the bimolecular gas-phase exchange SiH(CH₃)₃ + SiCl(CH₃)₃ → SiHCl(CH₃)₂ + Si(CH₃)₄ was studied in ωB97X-D3(BJ), where its entropy change at 298 K and 1 bar from the separated reactants to the singlet activated complex of step 1 of 2 equals -173.3 J/(mol K) and its ZPE(TS) − ΣZPE(separated reactants) for step 1 of 2 on the singlet path equals 3.5 kJ/mol.
the gas-phase oxidative addition Rh(hfac)(CO) + CH₄ → RhH(hfac)(CH₃)(CO), hfac = 1,1,1,5,5,5-hexafluoropentane-2,4-dionate (hfac: hexafluoroacetylacetonate) was studied in ωB97X-D3(BJ), where its entropy change at 298 K and 1 bar from the separated reactants to the singlet activated complex of step 2 of 2 equals -138.3 J/(mol K) and its ZPE(TS) − ΣZPE(separated reactants) for step 2 of 2 on the singlet path equals -0.1 kJ/mol.
the bimolecular gas-phase exchange WH₂F₄ + AlH₃ → WH₃F₃ + AlH₂F was studied in ωB97X-D3(BJ), where its S(TS) − S(reactants) at 298 K and 1 bar, singlet path, reactants at infinite separation equals -158.5 J/(mol K) and its zero-point contribution to the transition-state enthalpy relative to the separated reactants, singlet path equals 12.9 kJ/mol.
Within ωB97X-D3(BJ), the oxidative addition Mo(CH₂CHCHCH₂)₂(g) + SiH₄(g) → MoH(CH₂CHCHCH₂)₂(SiH₃)(g) is found to have a transition-state entropy at 298 K and 1 bar (relative to the separated reactants, triplet path) of -145.2 J/(mol K) and a zero-point contribution to the transition-state enthalpy (relative to the separated reactants, triplet path) of 7.3 kJ/mol.
the protolytic cleavage of a ligand from TaI₅ by (CH₃)₂NNH₂ yielding Ta(CH₃N(CH₃)NH)I4 and HI in the gas phase was studied in ωB97X-D3(BJ), where its entropy change at 298 K and 1 bar from the separated reactants to the singlet activated complex of step 2 of 2 equals -187.2 J/(mol K) and its ZPE(TS) − ΣZPE(separated reactants) for step 2 of 2 on the singlet path equals -9.2 kJ/mol.
the gas-phase oxidative addition NiCl2 + SiHCl3 → NiH(SiCl3)Cl2 was studied in ωB97X-D3(BJ), where its transition-state entropy at 298 K and 1 bar (relative to the separated reactants, triplet path) equals -125.3 J/(mol K) and its zero-point contribution to the transition-state enthalpy (relative to the separated reactants, triplet path) equals -7.6 kJ/mol.
Within ωB97X-D3(BJ), the gas-phase oxygen transfer Rh(MeCp) + N2O → RhO(MeCp) + N2 (remark: spin-contaminated) is found to have a S(TS) − S(reactants) at 298 K and 1 bar, singlet path, reactants at infinite separation of -163.0 J/(mol K) and a zero-point contribution to the transition-state enthalpy relative to the separated reactants, singlet path of 0.1 kJ/mol.
Within ωB97X-D3(BJ), the bimolecular gas-phase exchange Mo(CH₃)Cl₄ + Al(CH₃)₃ → Mo(CH₃)₂Cl₃ + Al(CH₃)₂Cl is found to have a transition-state entropy at 298 K and 1 bar (relative to the separated reactants, doublet path, step 2 of 2) of -193.3 J/(mol K) and a zero-point contribution to the transition-state enthalpy (relative to the separated reactants, doublet path, step 2 of 2) of 8.7 kJ/mol.
the gas-phase reaction CpMo(CO)2(CH2CHCH2) + BCl₃ → CpMo(CO)2Cl + BCl₂CH₂CHCH₂ was studied in ωB97X-D3(BJ), where its entropy change at 298 K and 1 bar from the separated reactants to the singlet activated complex of step 1 of 2 equals -187.2 J/(mol K) and its ZPE(TS) − ΣZPE(separated reactants) for step 1 of 2 on the singlet path equals 3.0 kJ/mol.
Within ωB97X-D3(BJ), the bimolecular gas-phase exchange HfF₄ + BCl₃ → HfClF₃ + BCl₂F is found to have an entropy change at 298 K and 1 bar from the separated reactants to the singlet activated complex of step 2 of 2 of -158.6 J/(mol K) and a ZPE(TS) − ΣZPE(separated reactants) for step 2 of 2 on the singlet path of 3.0 kJ/mol.
Within ωB97X-D3(BJ), the silylation reaction SiH₂Cl₂ + Rh(acac)(cod) → Hacac + Rh(SiHCl₂)(cod) in the gas phase (Hacac: acetylacetone (enol), acac: acetylacetonate, cod: 1,5-cyclooctadiene) is found to have an entropy change at 298 K and 1 bar from the separated reactants to the singlet activated complex of step 1 of 2 of -186.4 J/(mol K) and a ZPE(TS) − ΣZPE(separated reactants) for step 1 of 2 on the singlet path of 4.5 kJ/mol.
the gas-phase ligand exchange Ir(acac)3 + BH3 → IrH(acac)2 + BH2OC(CH3)(CHC(CH3)(O)) (acac: acetylacetonate) was studied in ωB97X-D3(BJ), where its entropy change at 298 K and 1 bar from the separated reactants to the singlet activated complex of step 2 of 2 equals -146.0 J/(mol K) and its ZPE(TS) − ΣZPE(separated reactants) for step 2 of 2 on the singlet path equals 11.7 kJ/mol.